{"compound": "bare NiSi(010), in the setting Pnma, whose b is the shortest axis", "system": "surface Ni atom (bonded to 4 Si, and to F of the adsorbate; 0.1 Å above the adsorbate-free surface's top heavy atom) beside intact adsorbed SF4, coverage 0.89 per nm²", "method": "r2SCAN ΔSCF on r2SCAN+rVV10 geometries", "remark": "its lab check passed, but had no case like this; the thin slab distorts; the surface is metastable, as it has a lower form; at best metastable, as a reacted form is lower", "ΔBE(Ni 2p3/2) vs. the substrate peak [eV]": -0.93, "Ni 2p3/2 core-level shift excluding final-state screening, relative to the same line of the substrate [eV]": -0.86, "Ni 2p3/2 final-state shift vs. the substrate line [eV]": -0.07}
{"compound": "clean Ni(111) surface", "system": "surface Ni atom (bonded to 9 Ni, and to C and Mo of the adsorbate; 0.1 Å above the adsorbate-free surface's top heavy atom; one of 2 alike) beside reacted Mo(CO)6 (split into C5MoO5 (on Ni) and CO (on Ni)), coverage = 1.20/nm2", "method": "r2SCAN ΔSCF on r2SCAN+rVV10 geometries", "remark": "its lab check passed, but had no case like this; other products may be lower; about the mean of a spin-split line", "ΔBE(Ni 2p3/2) vs. the substrate peak [eV]": -0.21, "Ni 2p3/2 core-level shift excluding final-state screening, relative to the same line of the substrate [eV]": -0.24, "Ni 2p3/2 final-state shift vs. the substrate line [eV]": 0.03}